First-principles data

| compound | symmetry | case | functional | remark | isotropic ¹¹⁹Sn hyperfine coupling constant A_iso [MHz] | anisotropic part (A∥ − a)/2 of the ¹¹⁹Sn hyperfine interaction [MHz] |
|---|---|---|---|---|---|---|
| rutile tin dioxide | P4₂/mnm, No. 136 | Sc replacing Sn, charge 0, spin 1/2, about Cs symmetry, nucleus: Sn with 6 O at 2.00 to 2.16 Å, 2.16 Å from the atom with the most spin | DD-PBE0 on HSE06 geometries | the isotropic part lacks core polarization | 117 | 4.73 |